Calculated properties

iridium monosilicide [Pnma], migration of the O interstitial, at the highest saddle for diffusion along [010], O next to 3 Si and 1 Ir, host Si displaced off the lattice sites; r2SCAN; shortest O-Si interatomic distance 1.72 Å; shortest O-Ir interatomic distance 2.05 Å; distance from O to the nearest ideal Si lattice site (vacant) 1.18 Å; O jump distance 1.32 Å
ruthenium monosilicide [Pm$\bar{3}$m], one O atom captured by the Si monovacancy, nearest neighbors of O: 1 Si; r2SCAN; shortest O-Si interatomic distance 1.66 Å; d(O–nearest occupied ideal Si site) 1.35 Å; distance from O to the nearest Si vacancy 1.6 Å
Mo3Si [Pm-3n], interstitial O, another low site, O next to 1 Si and 3 Mo, 1.25 Å from the nearest ideal Si site; r2SCAN; shortest O-Si interatomic distance 1.66 Å; shortest O-Mo interatomic distance 2.07 Å
RhSi [Pnma], interstitial O, most stable site, O next to 3 Si and 1 Rh; r2SCAN; shortest O-Si interatomic distance 1.73 Å; shortest O-Rh interatomic distance 2.04 Å; distance between the O atom and the closest Si site of the perfect lattice 1.21 Å
dinickel silicide [Pnma], one O atom captured by the Ni monovacancy, lowest-energy Ni site, O coordinated by 2 Si and 2 Ni; r2SCAN; shortest O-Si interatomic distance 1.71 Å; shortest O-Ni interatomic distance 2.06 Å; distance from O to the nearest ideal Ni lattice site (vacant) 1.56 Å
titanium monosilicide [Pnma], O in an interstitial position, most favorable position, O surrounded by 1 Si and 3 Ti atoms; r2SCAN; shortest O-Si interatomic distance 1.69 Å; shortest O-Ti interatomic distance 1.99 Å; distance between the O atom and the closest Si site of the perfect lattice 1.49 Å
interstitial oxygen impurity at the (101) twin plane of NiSi (MnP prototype), boundary loaded with 0.99 solute atoms per nm²; r2SCAN (remark: a lower structure may exist); nearest-neighbor O-Si distance (shortest) 1.74 Å; nearest-neighbor O-Ni distance (shortest) 1.99 Å; oxygen solute charge by Bader partitioning -1.61 e; dilation normal to the GB plane relative to the clean GB 0.06 Å
O at the asymmetric 60° grain boundary (-9 3 4)/(-5 -1 20) in C11b MoSi2, lowest arrangement found, 3.32 solute atoms per nm²; r2SCAN (remark: the solute changed the boundary's structure; a lower structure may exist); nearest-neighbor O-Si distance (shortest) 1.67 Å; Bader charge averaged over the oxygen impurity atoms -1.59 e; avg. Voronoi volume (O solutes) 12.1 Å³